Calculated properties

crystal & symmetry & case & method & remark & VBM depth below vacuum [eV] \\
\hline
Sb2SSeI2 & Pm & sheet, 3 layers & rVV10 & doubtful & 5.5 \\
MgPb$_2$S$_3$(001) surface & Immm & 12.2 Å film & r2SCAN+rVV10 & - & 4.8 \\
BiAsSe(110) surface & Pnma & 3.5 Å film & r2SCAN+D3(BJ)-ATM+SOC & - & 5.1 \\
MgZnO$_2$(100) surface & Pmma & 6.4 Å film & HSE12 & - & 6.3 \\
Ag2SO3 & P21/c & (001) surface, 9.4 Å film & HSE12 & - & 6.9 \\
PdSeI$_2$(010) surface & P$\bar{1}$ & 12.8 Å film & HSE06 & - & 6.0 \\
RbAlS$_2$(110) surface & Ama2 & 10.5 Å film & PBEsol & - & 5.5 \\
GaAl$_4$PAs$_4$(100) surface & Imm2 & 8.0 Å film & TASK & - & 5.8 \\
Sn$_2$PtSe$_6$ & P$\bar{3}$1m & 2D sheet, 2 layers & HSEsol & - & 6.5 \\
Ca$_2$MgAsSb(100) surface & Cmc2$_1$ & 4.4 Å film & MS0 & - & 3.5 \\
PbHfO$_3$ (lead hafnium oxide) & R$\bar{3}$ & (11$\bar{2}$0) surface, 11.3 Å film & HSE12s & - & 6.8 \\
NaReO$_4$ (sodium rhenate(VII)) & I4$_1$/a & (001) surface, 8.7 Å film & PBEsol & - & 8.0 \\
HgIn$_4$P$_4$S(11$\bar{2}$0) surface & R3m & 4.2 Å film & HLE17 & - & 6.7 \\
Al3PAs2 & Imm2 & (010) surface, 17.9 Å film & r2SCAN & - & 5.7 \\
Cs$_2$PdHgCl$_6$(100) surface & I4/mmm & 14.8 Å film & HSE06 & - & 7.0 \\
Sr2Sb2Te & - & (101) film, about 12 Å thick (on the ordered crystal's own axes), with Bi for the outermost Sb & vdW-DF3-opt1 & - & 2.8 \\